Q: What does DFT (PBEsol) give for NaIn3P2Te2 [#115] (at the lattice parameters of AgIn3P2Te2) (remark: without LO-TO splitting)?
A: The highest-frequency Γ mode without LO–TO splitting is 327 1/cm.

Task: estimate the r2SCAN meta-GGA result for Sr2ZnO3 [Pnma] (-1% biaxial strain in the (100) plane) (remark: without LO-TO splitting).
Answer: highest-frequency Γ mode without LO–TO splitting 532 1/cm

Task: estimate the DFT (PBEsol) result for Pb4CGe3 [P-4m2] (+1.5% biaxial strain in the (001) plane) (remark: without LO-TO splitting).
Answer: highest-frequency Γ mode without LO–TO splitting 359 1/cm

Q: What does DFT-LDA give for W2Al intermetallic [#164] (remark: without LO-TO splitting)?
A: The highest-frequency Γ mode without LO–TO splitting is 313 1/cm.

Q: What does HSE06 hybrid DFT give for CuIr3 [Cmmm] (+1.2% uniaxial strain along [100]) (remark: without LO-TO splitting)?
A: The highest-frequency Γ mode without LO–TO splitting is 219 1/cm.

Task: estimate the PET-MAD-S 1.6 (machine-learned potential) result for magnesium copper tin telluride (MgCu2SnTe4) [#82] (remark: without LO-TO splitting).
Answer: highest-frequency Γ mode without LO–TO splitting 257 1/cm

Q: What does r2SCAN meta-GGA give for barium metaphosphate [#162] (at the lattice parameters of RaP2O6) (remark: without LO-TO splitting)?
A: The highest-frequency Γ mode without LO–TO splitting is 907 1/cm.

Q: What does SevenNet-0 (machine-learned potential) give for Mg3InN3 [P4/mmm] (remark: without LO-TO splitting)?
A: The highest-frequency Γ mode without LO–TO splitting is 589 1/cm.

Task: estimate the MACE-MPA-0 (machine-learned potential) result for Na2CuAsS4 [I-42m] (remark: without LO-TO splitting).
Answer: highest-frequency Γ mode without LO–TO splitting 327 1/cm

Task: estimate the SevenNet-l3i5 (machine-learned potential) result for InGaPBi [P3m1] (remark: without LO-TO splitting).
Answer: highest-frequency Γ mode without LO–TO splitting 332 1/cm

Task: estimate the PET-OMat-S (machine-learned potential) result for RuNi2Cu intermetallic [#187] (+0.5% biaxial strain parallel to (11-20)) (remark: without LO-TO splitting).
Answer: highest-frequency Γ mode without LO–TO splitting 269 1/cm

Task: estimate the EAM (force field) result for MgAgAl4 intermetallic [#12] (+2.4% biaxial strain parallel to (001)) (remark: without LO-TO splitting).
Answer: highest-frequency Γ mode without LO–TO splitting 323 1/cm

Task: estimate the HSE06 hybrid DFT result for Mo3Ag intermetallic [#223] (remark: without LO-TO splitting).
Answer: highest-frequency Γ mode without LO–TO splitting 232 1/cm

Task: estimate the r2SCAN meta-GGA result for ordered Cd0.6Hg0.4Se [#119] (-1% [100] uniaxial strain) (remark: without LO-TO splitting).
Answer: highest-frequency Γ mode without LO–TO splitting 192 1/cm

Task: estimate the HSE06 hybrid DFT result for TiHg2Cu3 intermetallic [#164] (remark: without LO-TO splitting).
Answer: highest-frequency Γ mode without LO–TO splitting 224 1/cm

Task: estimate the r2SCAN meta-GGA result for silver lanthanum molybdate [#82] (+3% biaxial strain parallel to (001)) (remark: without LO-TO splitting).
Answer: highest-frequency Γ mode without LO–TO splitting 895 1/cm